{"formula": "step Zr(CH3)I3* + H* -> ZrI3* + CH4* over Al-terminated D0₂₃ ZrAl3(110)", "xc": "rev-vdW-DF2", "r(Zr···C) of the scissile bond in the transition structure [Å]": 2.45, "length of the forming C-H bond in the transition state [Å]": 1.47, "imaginary frequency of the transition state (magnitude, rigid slab) [1/cm]": 992, "net charge on the adsorbate at the saddle point (Bader partitioning) [e]": -1.21, "ZPE correction to E_a,fwd [eV]": 0.01}